First-principles data

Compound & Space group & System & Method & Remark & Result \\
\hline
tetragonal CaY$_{2}$Au$_{3}$ intermetallic & P4/mmm & - & HSE & - & electronic density of states near the Fermi level (within about 0.2 eV) 0.522 states/eV per atom \\
orthorhombic tantalum tungsten silicide Ta$_{2}$WSi$_{6}$ & C222 & - & PET-MAD-S 1.6 (machine-learned potential) & - & average volume per atom 13.9 Å³/atom \\
rhombohedral ZnGeO$_{3}$ (zinc metagermanate) & R$\bar{3}$c & - & HSE06@PBE & - & calculated band-gap energy 3.42 eV \\
rhombohedral scandium magnesium oxide Sc$_{2}$MgO$_{4}$ & R3m & - & GGA-PBEsol & - & Debye characteristic temperature from elastic data 604.0 K \\
tetragonal Pd$_{8}$B$_{3}$C & P422 & - & MS0 & - & heat of formation 0.17 eV per atom \\
cubic YAg$_{5}$ intermetallic & F$\bar{4}$3m & - & HSE & - & electronic density of states near the Fermi level (within about 0.2 eV) 0.486 states/eV per atom \\
Tl2LiYI6 & Fm-3m & - & SevenNet-0 (machine-learned potential) & - & average volume per atom 41.3 Å³/atom \\
Rb5CuSb2 & R-3m & on the lattice of K5CuSb2 & GW (G0W0 from PBE) & - & calculated direct gap E$_{g}$,dir 2.075 eV \\
RuIr2 & P-3m1 & - & r²SCAN & - & electronic density of states near the Fermi level (within about 0.2 eV) 0.868 states/eV per atom; Fermi velocity averaged over the Fermi surface 6.692 10⁵ m/s; Drude plasma energy ħω_p averaged over directions 9.658 eV; intraband plasma frequency ω$_{p}$ (E ∥ ab) 10.10 eV; unscreened plasma frequency along c 8.715 eV; bulk resistivity × MFP, directional mean 4.127 10⁻¹⁶ Ω m² \\
trigonal sodium mercury bismuth fluoride NaHgBiF$_{6}$ & P3 & - & GGA-PBEsol & - & Debye characteristic temperature from elastic data 271.4 K \\
Al3BP3As & Pmm2 & -1% biaxial strain in the (001) plane & r²SCAN & without LO-TO splitting & highest phonon wavenumber at q = 0 (without LO–TO splitting) 645 1/cm \\
orthorhombic scandium gallium nitride Sc$_{2}$GaN$_{3}$ & Immm & - & HSE06+BSE & - & refractive index at λ = 589 nm from the Bethe–Salpeter equation 3.138 \\